First-principles data

HSE06-D3(BJ) on r2SCAN+rVV10 geometries run on a bilayer of GaSe-type Ga2SeTe (Se-Ga-Ga-Te from the bottom) on SnSe2 in AbC BaaB stacking, sites lettered from the bottom, anions in capitals, strained to a common lattice (remark: not checked against measurements; sensitive to the layer spacing, which this method didn't relax) finished: energy relative to AbC AccA stacking = -0.92 meV per unit cell
optB86b-vdW run on bilayer of GaSe-type Ga2SSe (S-Ga-Ga-Se from the bottom) on SnS2 in AbC CbbC stacking, bottom-up stacking notation, uppercase anions, strained into a commensurate 1×1 cell (remark: not checked against measurements; sensitive to the choice of valence shells) finished: energy relative to AbC AccA stacking = 73.55 meV per unit cell, distance from the top atomic plane of the lower layer to the bottom atomic plane of the upper layer = 3.697 Å
rev-vdW-DF2 run on a bilayer of GaSe-type Ga2SeTe (Se-Ga-Ga-Te from the bottom) on ZrSe2 in AbC BaaB stacking, sites lettered from the bottom, anions in capitals, strained to a common lattice (remark: not checked against measurements; rough, as the gap is nearly or fully closed; sensitive to the choice of valence shells) finished: energy relative to AbC AccA stacking = 13.42 meV per unit cell, distance from the top atomic plane of the lower layer to the bottom atomic plane of the upper layer = 3.146 Å
HSE06-D3(BJ) on r2SCAN+rVV10 geometries run on bilayer of GaSe-type Ga2SSe (Se-Ga-Ga-S from the bottom) on ZrS2 in AbC BaaB stacking, bottom-up stacking notation, uppercase anions, strained into a commensurate 1×1 cell (remark: not checked against measurements; sensitive to the layer spacing, which this method didn't relax) finished: energy relative to AbC AccA stacking = 19.35 meV per unit cell